Computed values

Q: What does GFN1-xTB (tight binding) give for neutral silicon on the germanium site in GeSi3 [R-3m] (simulation box of 32 atoms)?
A: The density of states within about 0.4 eV of the Fermi level is 0.720 states/eV per atom.

Q: What does PBE give for a neutral vacant silicon site (site 1 of 4) in GeSi4C4Sn [P3m1] (simulation box of 30 atoms)?
A: The density of states within about 0.4 eV of the Fermi level is 0.088 states/eV per atom.

Task: estimate the r2SCAN+rVV10 result for a substitutional aluminum dopant in beta-Sn (3.12% Al substitution).
Answer: density of states within about 0.4 eV of the Fermi level 0.472 states/eV per atom

Q: What does WC give for gallium on the silicon site in C54 TiSi2 (4.17% Ga substitution)?
A: The density of states within about 0.4 eV of the Fermi level is 0.380 states/eV per atom.

Task: estimate the PBEsol result for TaNb2C3 [P2/m].
Answer: density of states within about 0.4 eV of the Fermi level 0.340 states/eV per atom

Q: What does rVV10 give for Bi substituting for Te in NbWSe3Te [P3m1] (11.1% Bi)?
A: The density of states within about 0.4 eV of the Fermi level is 0.398 states/eV per atom.

Q: What does r2SCAN give for Nb3Bi [Pm-3n]?
A: The density of states within about 0.4 eV of the Fermi level is 0.592 states/eV per atom, the shear modulus (Hill average) is 69.59 GPa, the Young's modulus (Hill average) is 183.4 GPa, the elastic constant C11 is 302.5 GPa, the elastic constant C12 is 100.8 GPa and the elastic constant C44 is 54.09 GPa.

Q: What does PBEsol give for neutral gold on the palladium site in PdAuAg6 [P4/mmm] (simulation box of 32 atoms)?
A: The density of states within about 0.4 eV of the Fermi level is 0.248 states/eV per atom.

Task: estimate the PBEsol result for magnesium on the lithium site in LiC6 [P6/mmm] (biaxial ε∥ = -3% on (0001), doping level 1/6).
Answer: density of states within about 0.4 eV of the Fermi level 0.162 states/eV per atom

Q: What does r2SCAN+D3(BJ) give for tr6-CaSi2?
A: The density of states within about 0.4 eV of the Fermi level is 0.148 states/eV per atom.

Task: estimate the r2SCAN result for CuZn [R-3m].
Answer: density of states within about 0.4 eV of the Fermi level 0.264 states/eV per atom

Task: estimate the PBE+D3(BJ) result for neutral tellurium on the niobium site in TaNbS2Te2 [P-6m2] (simulation box of 24 atoms).
Answer: density of states within about 0.4 eV of the Fermi level 0.628 states/eV per atom

Q: What does rSCAN give for molybdenum on the tungsten site in NbWCN [Pmma] (12.5% Mo substitution)?
A: The density of states within about 0.4 eV of the Fermi level is 0.227 states/eV per atom.

Task: estimate the PBE result for a neutral hydrogen interstitial in face-centered cubic Ti (simulation box of 27 atoms).
Answer: density of states within about 0.4 eV of the Fermi level 1.564 states/eV per atom

Q: What does PBEsol give for zinc on the platinum site in PtAu4 [R-3m] (1 of 7 replaced)?
A: The density of states within about 0.4 eV of the Fermi level is 0.335 states/eV per atom.

Task: estimate the r2SCAN result for Hf3CrN4 [P4/mmm].
Answer: density of states within about 0.4 eV of the Fermi level 0.292 states/eV per atom, spin polarisation near the Fermi level 21.77 % and largest spin moment on one atom 3.111 μB

Q: What does PBE give for tungsten on the titanium site in ZrTi2N3 [I4/mmm] (1 of 10 replaced)?
A: The density of states within about 0.4 eV of the Fermi level is 0.413 states/eV per atom.

Task: estimate the r2SCAN+SOC result for Sr3LaSi8 [R32] (remark: doubtful).
Answer: density of states within about 0.4 eV of the Fermi level 0.329 states/eV per atom

Q: What does PBEsol give for a neutral Sn-on-Ge antisite in GeSi2C2Sn [P3m1] (24-atom cell)?
A: The density of states within about 0.4 eV of the Fermi level is 0.180 states/eV per atom.

Task: estimate the PBEsol result for zinc on the aluminum site in SiAl2 [I4/mmm] (1 of 18 replaced).
Answer: density of states within about 0.4 eV of the Fermi level 0.407 states/eV per atom

Q: What does revPBE give for Co2CuAuIn3Al3 [Pm]?
A: The density of states within about 0.4 eV of the Fermi level is 0.414 states/eV per atom and the energy of mixing from Co2Au2In3Al3 and Co2Cu2In3Al3 in the Pm structure is 20.97 meV/atom.

Q: What does PBEsol give for neutral yttrium on the niobium site in YNbMo4 [F-43m] (simulation box of 24 atoms)?
A: The density of states within about 0.4 eV of the Fermi level is 0.722 states/eV per atom.

Q: What does AM05 give for a neutral Se vacancy in Mg2Cd2SeTe3 [Pmmm] (32-atom cell)?
A: The density of states within about 0.4 eV of the Fermi level is 0.112 states/eV per atom.

Q: What does PBEsol give for YTh3P7Cl [Pm] (middle pair)?
A: The density of states within about 0.4 eV of the Fermi level is 0.153 states/eV per atom and the interaction energy of the pair (negative for attraction) is 0.452 eV.

Task: estimate the PBEsol result for a neutral vacant nickel site in Fe2PtNi [Cmmm] (simulation box of 32 atoms).
Answer: density of states within about 0.4 eV of the Fermi level 0.826 states/eV per atom, spin polarisation near the Fermi level -37.88 %, net spin moment of the cell 50.97 μB and largest spin moment on one atom 2.761 μB

Q: What does rVV10 give for a neutral vacant selenium site in SnWS2TeSe [P3m1] (simulation box of 24 atoms)?
A: The density of states within about 0.4 eV of the Fermi level is 0.289 states/eV per atom.

Q: What does PBEsol give for neutral titanium on the cobalt site in cubic Laves phase TiCo2 (simulation box of 24 atoms)?
A: The density of states within about 0.4 eV of the Fermi level is 1.332 states/eV per atom.

Q: What does PBE give for Hf5C2N3 [C2/m]?
A: The density of states within about 0.4 eV of the Fermi level is 0.243 states/eV per atom.

Q: What does rev-vdW-DF2 give for Ta3GeSi5 [C2]?
A: The density of states within about 0.4 eV of the Fermi level is 0.306 states/eV per atom.

Task: estimate the optB88-vdW result for Al4HfZrC5 [R3m].
Answer: density of states within about 0.4 eV of the Fermi level 0.150 states/eV per atom

Q: What does PBE give for gold on the palladium site in ZrTi2PdSi4 [Pm] (1 of 4 replaced)?
A: The density of states within about 0.4 eV of the Fermi level is 0.620 states/eV per atom.

Q: What does PBE give for Mn3ZnCo2Ga2N2 [Fmmm] (remark: doubtful)?
A: The density of states within about 0.4 eV of the Fermi level is 0.799 states/eV per atom, the spin polarisation near the Fermi level is 21.14 % and the largest spin moment on one atom is 2.285 μB.